DFT (PBE) predicts that Co2Cu3Al3 (P-6m2) (in the Rh2Cu3Al3 lattice) has a net spin moment of 0.1 μ_B/atom.
PBE+D4 gives MgAl3 (Cmmm) (+3% (001) biaxial strain) a mean density of states in a window of roughly ±0.2 eV centred on E_F of 0.386 states/eV per atom and a ⟨σ_∥⟩ (tension positive) of 2.368 GPa.